r2SCAN+rVV10 gives Co(110) (Fm3̄m) covered by Sn(110) (I4₁/amd), fit 4 a work of separation of 2.74 J/m², a shortest distance across of 2.53 Å and a contact potential of -0.0341 eV.
r2SCAN+rVV10 predicts that Zr₃O(101̄1) (R3̄c) covered by V₃B₂(201) (P4/mbm) has a work of separation of 3.52 J/m², a shortest distance across of 2.25 Å and a contact potential of 1.42 eV.
r2SCAN+rVV10 predicts that NiMnSb(100) (F4̄3m) covered by WC(101̄0) (P6̄m2) has a work of separation of 3.84 J/m², a shortest distance across of 2.00 Å and a contact potential of 1.50 eV.
r²SCAN predicts that Hf₃NiC (#63) has a formation energy of -0.66 eV/atom.